Within PBE, PdNi3Si4 (Pm) (+1% uniaxial strain along [001]) is found to have a density of states within about 0.2 eV of the Fermi level of 0.300 states/eV per atom.
Within PBEsol, Ag₂Al₂SeS₃ (#5) is found to have a volume of 21 Å³ per atom.
GaAlB₂N₄ (#8) was studied in r2SCAN, where its shortest distance from Ga to its first shell of neighbours equals 1.853 Å and its longest distance from Ga to its first shell of neighbours equals 1.934 Å.
Within PBE0, the yttrium indium aluminum nitride YInAlN₃ (#156) is found to have a computed smallest direct gap of 3.665 eV.
2H-SiGe was studied in PBE+D2 (remark: doubtful: it includes the strain energy of another functional's geometry), where its formation energy equals 0.0 eV per atom.
the barium strontium copper oxide BaSrCuO₃ (#44) (biaxially strained by -1.5% in the (001) plane) was studied in LDA, where its density of states within about 0.2 eV of the Fermi level equals 0.120 states/eV per atom.
aluminium monosulfide (AlS) (#186) (using the GaS cell parameters) was studied in PBE+D3(BJ) (remark: without LO-TO splitting), where its highest zone-center phonon frequency equals 494 cm⁻¹.
Within optB88-vdW, Ge₃C₅ (#8) (3 GPa) is found to have a volume of 13 Å³ per atom.